crystal & symmetry & case & theory & remark & E$_{vac}$ − E$_{CBM}$ [eV] \\
\hline
In$_2$CuAsSe$_2$(100) surface & No. 119 & 8.4 Å film & r2SCAN+D4 & - & 4.41 \\
yttrium tungsten nitride (YWN$_3$) & No. 40 & (010) surface, 7.2 Å film & DFT (r2SCAN) & - & 2.80 \\
yttrium indium selenide (YInSe$_3$) & No. 11 & (100) surface, 7.0 Å film & DFT-PBEsol & - & 3.67 \\
barite (BaSO$_4$) & - & (001) surface, 3.6 Å film & DFT (r2SCAN) & - & 1.50 \\
PdN$_2$O$_6$ & - & neutral oxygen vacancy (site 1 of 3) in a sheet, 36-atom cell & hybrid DFT (HSE06) & doubtful & 4.73 \\
ZnSr$_2$NAs(010) surface & No. 11 & 8.0 Å film & MS-PBEl & - & 2.35 \\
UGeO$_4$(001) surface & No. 88 & 11.0 Å film & DFT (r2SCAN) & - & 4.34 \\
HgAg$_2$GeS$_2$Se$_2$(110) surface & No. 42 & 14.4 Å film & optPBE-vdW & - & 5.53 \\